Calculated properties

2H-WTe₂ (space group P6₃/mmc), two-dimensional structure, 2L by r²SCAN+rVV10 → mean nearest-neighbor separation 2.722 Å, thickness t measured between outermost atomic centres 10.71 Å, average interlayer spacing 7.115 Å
B2 C1 Ni2 Y1 (space group I4/mmm) by DFT-PBE → mean density of states in a window of roughly ±0.2 eV centred on E_F 0.492 states/eV per atom
Ge2 Mo1 Si2 W1 (space group P4mm) by DFT-PBE → mean density of states in a window of roughly ±0.2 eV centred on E_F 0.165 states/eV per atom, Hill shear modulus 157.2 GPa, Hill Young's modulus E_H 369.1 GPa, second-order elastic constant C11 359.1 GPa, second-order elastic constant C12 109.8 GPa, second-order elastic constant C13 89.07 GPa
Cu3Ni (space group Pm-3m), (111) surface, 4.1 Å film by DFT-PBE → mean density of states in a window of roughly ±0.2 eV centred on E_F 0.648 states/eV per atom